With PET-OMat-S (machine-learned potential), we obtain for AgZnGa6 (space group P4/mmm, no. 123) (with the lattice vectors of MgZnGa6) a lowest zone-centre optic mode frequency (negative when imaginary) of 26.99 1/cm.

With HLE17, we obtain for KCoSe2 (space group R-3m, no. 166) a calculated E_gap of 0.74 eV.

Calculations on ordered ScSe0.5Te0.5 (space group P6_3/mmc, no. 194) with MACE-MPA-0 (machine-learned potential) yield a lowest zone-centre optic mode frequency (negative when imaginary) of 68.35 1/cm.

Calculations on Sc4HfTiIr6 (space group C2/m) (+1% biaxial strain in the (100) plane, other dimensions held) with r²SCAN yield a lowest zone-centre optic mode frequency (negative when imaginary) of 52.82 1/cm.